yttrium nickel silicide (YNi4Si) (space group Cmmm, no. 65) (axes labelled so that a is shorter than b) was studied in TASK (remark: not checked against measurements), where its specific Sharvin conductance, (111) plane equals 0.660 ×10¹⁵ S/m² and its mean ballistic G/A, averaged over all planes equals 0.668 ×10¹⁵ S/m². D022 titanium trialuminide (space group I4/mmm, no. 139) (geometry optimized at the r²SCAN level) was studied in DFT (PBEsol), where its specific Sharvin conductance, (001) plane equals 0.498 ×10¹⁵ S/m², its specific Sharvin conductance, (100) plane equals 0.548 ×10¹⁵ S/m², its specific Sharvin conductance, (110) plane equals 0.489 ×10¹⁵ S/m², its specific Sharvin conductance, (101) plane equals 0.543 ×10¹⁵ S/m² and its specific Sharvin conductance, (111) plane equals 0.500 ×10¹⁵ S/m². Within DFT (r2SCAN), La3Sn4 (space group Cmcm) (r2SCAN structure, axes a < b < c) is found to have a specific Sharvin conductance, (001) plane of 0.226 ×10¹⁵ S/m², a specific Sharvin conductance, (100) plane of 0.207 ×10¹⁵ S/m², a specific Sharvin conductance, (010) plane of 0.148 ×10¹⁵ S/m², a specific Sharvin conductance, (110) plane of 0.205 ×10¹⁵ S/m², a specific Sharvin conductance, (101) plane of 0.211 ×10¹⁵ S/m² and a specific Sharvin conductance, (011) plane of 0.176 ×10¹⁵ S/m². MoBe12 intermetallic (space group I4/mmm, no. 139) (geometry optimized at the r²SCAN level) was studied in LAK, where its specific Sharvin conductance, (001) plane equals 0.405 ×10¹⁵ S/m², its specific Sharvin conductance, (100) plane equals 0.292 ×10¹⁵ S/m², its specific Sharvin conductance, (110) plane equals 0.306 ×10¹⁵ S/m², its specific Sharvin conductance, (101) plane equals 0.382 ×10¹⁵ S/m² and its specific Sharvin conductance, (111) plane equals 0.368 ×10¹⁵ S/m². Within LAK, Li2CdPb intermetallic (space group Fm-3m, no. 225) (geometry optimized at the r²SCAN level) is found to have a specific Sharvin conductance, (001) plane of 0.567 ×10¹⁵ S/m², a specific Sharvin conductance, (110) plane of 0.622 ×10¹⁵ S/m² and a specific Sharvin conductance, (111) plane of 0.629 ×10¹⁵ S/m². Within hybrid DFT (HSE06), HfBe5 intermetallic (space group P6/mmm, no. 191) (geometry optimized at the r²SCAN level) is found to have a specific Sharvin conductance, (0001) plane of 0.345 ×10¹⁵ S/m², a specific Sharvin conductance, (10-10) plane of 0.430 ×10¹⁵ S/m², a specific Sharvin conductance, (11-20) plane of 0.427 ×10¹⁵ S/m² and a specific Sharvin conductance, (10-11) plane of 0.398 ×10¹⁵ S/m². bcc calcium metal was studied in DFT (PBEsol) (remark: not checked against measurements; the lattice has imaginary phonons at 295 K in one or more functionals), where its specific Sharvin conductance, (001) plane equals 0.505 ×10¹⁵ S/m², its specific Sharvin conductance, (110) plane equals 0.480 ×10¹⁵ S/m², its specific Sharvin conductance, (111) plane equals 0.457 ×10¹⁵ S/m² and its mean ballistic G/A, averaged over all planes equals 0.488 ×10¹⁵ S/m². Ba3Hg10In intermetallic (space group Immm, no. 71) (r2SCAN-relaxed structure, a < b < c) was studied in DFT (PBEsol), where its specific Sharvin conductance, (111) plane equals 0.283 ×10¹⁵ S/m². Within LAK, scandium aluminum silicide (Sc2AlSi2) (space group P4/mbm, no. 127) (geometry optimized at the r²SCAN level) is found to have a specific Sharvin conductance, (001) plane of 0.361 ×10¹⁵ S/m², a specific Sharvin conductance, (100) plane of 0.340 ×10¹⁵ S/m², a specific Sharvin conductance, (110) plane of 0.317 ×10¹⁵ S/m², a specific Sharvin conductance, (101) plane of 0.346 ×10¹⁵ S/m² and a specific Sharvin conductance, (111) plane of 0.342 ×10¹⁵ S/m². L12 TaIr3 (space group Pm-3m, no. 221) was studied in r2SCAN with spin–orbit coupling (remark: not checked against measurements), where its specific Sharvin conductance, (001) plane equals 0.534 ×10¹⁵ S/m², its specific Sharvin conductance, (110) plane equals 0.506 ×10¹⁵ S/m², its specific Sharvin conductance, (111) plane equals 0.516 ×10¹⁵ S/m² and its mean ballistic G/A, averaged over all planes equals 0.519 ×10¹⁵ S/m². Within DFT (r2SCAN), L10 CuAu (space group P4/mmm, no. 123) (geometry optimized at the r²SCAN level) (remark: the lattice has imaginary phonons at 295 K in one or more functionals) is found to have a specific Sharvin conductance, (001) plane of 0.875 ×10¹⁵ S/m², a specific Sharvin conductance, (100) plane of 0.997 ×10¹⁵ S/m², a specific Sharvin conductance, (110) plane of 0.943 ×10¹⁵ S/m², a specific Sharvin conductance, (101) plane of 0.916 ×10¹⁵ S/m² and a specific Sharvin conductance, (111) plane of 0.963 ×10¹⁵ S/m². ScRhSi (space group Pnma) (r2SCAN structure, axes b < a < c) was studied in r2SCAN with spin–orbit coupling, where its specific Sharvin conductance, (001) plane equals 0.252 ×10¹⁵ S/m², its specific Sharvin conductance, (100) plane equals 0.224 ×10¹⁵ S/m², its specific Sharvin conductance, (010) plane equals 0.349 ×10¹⁵ S/m², its specific Sharvin conductance, (110) plane equals 0.324 ×10¹⁵ S/m², its specific Sharvin conductance, (101) plane equals 0.265 ×10¹⁵ S/m² and its specific Sharvin conductance, (011) plane equals 0.340 ×10¹⁵ S/m².